Computed values

cubic Tl2PbO4 (Fd-3m), temperature: 300 by self-consistent phonons (a learned potential corrected by r2SCAN, on DFT's structure as the potential relaxed it when warm) -> lowest static mode wavenumber in the superlattice at room temperature from SCPH using an r2SCAN-corrected machine-learned force field 16 cm⁻¹, static frequency of the softest cell-doubling mode at room temperature (SCPH, r2SCAN-corrected potential) 16 cm⁻¹, static frequency of the lowest Γ-point optical phonon at room temperature from SCPH with an r2SCAN-corrected potential 49 cm⁻¹, degree of anharmonicity at room temperature with zero-point vibrations included (SCPH, ML potential corrected to r2SCAN) 0.34, volume at room temperature from SCPH with an r2SCAN-corrected machine-learned potential 16.77 Å³/atom, vibrational contribution to the free energy at room temperature by SCPH with an interatomic potential corrected to the r2SCAN level -9.1 meV atom⁻¹